DFT results

HISS predicts that a-Al2O3/a-InGaZnO4 interface with a nearby oxygen vacancy (layer: amorphous Al2O3, distance from interface 2: 2.0 Å, bonded atoms: 2 Al) (remark: one site in one model; one charge is only metastable; not converged with the cell's size; a lower structure may be missing; the same calculation in HSE06 missed its lab check) has an E(+2/+1) − EV, with EV of amorphous InGaZnO4 of 5.49 eV and an E(+2/0) − EV, with EV of amorphous InGaZnO4 of 4.53 eV. r2SCAN+rVV10//rev-vdW-DF2 gives CH3CHCH2* → CH3CHCH* + H* on Cu(111) (remark: the same calculation in rev-vdW-DF2 missed its lab check) an Ea from the adsorbed reactant of 1.28 eV and a transition-state level on the energy profile, with the gas-phase reactant as zero of 0.61 eV.